Simulation summary

Crystal & System & Functional & Remark & Result \\
\hline
Si_Sc at the Σ5 (310)[001] STGB in L1₂ Al$_3$Sc & one solute atom per 1.06 nm² & r2SCAN meta-GGA & not checked against measurements & Rice-Wang ΔW$_{sep}$ per solute, most favorable free-surface site on either side of the fracture (< 0 embrittling) -1.04 eV; Δ(2γ_int), solute at its most stable site on either fracture surface -0.16 J m-2; free surface segregation energy E$_{seg}$ (bulk Al$_3$Sc substitutional reference, solute in its lowest-energy site on either fracture surface, exothermic negative) -2.45 eV \\
amorphous In-Ga-Zn oxide (In:Ga:Zn = 10:1:1) & In atom (bonded to 6 O at 2.09 to 2.31 Å), defect-free, quenched sample 4 & r2SCAN meta-GGA & such values missed their lab check, which had only other elements; a learned potential made the glass & C_Q (e²qQ/h) of ¹¹⁵In -221 MHz; η$_Q$ 0.83 \\
hydroxylated α-Al2O3(0001), with 15.3 bridging OH per nm² & Hf atom (in C9H24HfN3; bonded to 3 N, and to 3 O of the surface) of the adsorbed product of the step O-H* + Hf(NEtMe)4 → O-Hf(NEtMe)3* + HNEtMe, coverage 0.73 per nm² & r2SCAN+rVV10 & the product may have lower forms & d$_{min}$(Hf–N) 2.06 Å; longest Hf–N bond 2.11 Å; shortest Hf(adsorbate)–O(surface) bond length 2.08 Å; longest Hf–O(surf) bond length 2.36 Å; height above the topmost non-hydrogen atom of the adsorbate-free surface 1.8 Å \\
OH adsorbed on Al/Rh-terminated RhAl(110) & 1.01 nm² cell & rev-vdW-DF2 & lies above a mixture of thinner and denser layers in rev-vdW-DF2 & surface work function at 5.9 adsorbates/nm² 3.53 eV; average Bader charge per adsorbate at a coverage of 5.9 nm⁻² -0.84 e; surface work function at 7.9 adsorbates/nm² 4.48 eV; average Bader charge per adsorbate at a coverage of 7.9 nm⁻² -0.74 e \\